Simulation summary

hexagonal S3SeW2 (P63/mmc, #194) by DFT-r2SCAN → formation energy per atom -0.8 eV per atom
orthorhombic BaSb2Te4 (Pnma, #62) by r²SCAN+rVV10 → formation energy per atom -0.7 eV per atom
monoclinic AsP14S2 (Pc, #7) by r²SCAN+rVV10 → cell volume per atom 21 A^3/atom
Sc8RuPd5CuAu (P4/nmm) by DFT-r2SCAN → bulk modulus 118 GPa